First-principles data

[HSE06 on r2SCAN geometries] amorphous InGaZnO4 (cooled at 3 K/ps), O atom (bonded to 1 In, 1 Ga and 1 Zn at 1.83 to 2.02 Å), defect-free, quenched sample 5 (remark: such values missed their lab check; a learned potential made the glass): ¹⁷O NMR quadrupolar coupling parameter C_Q = 5.51 MHz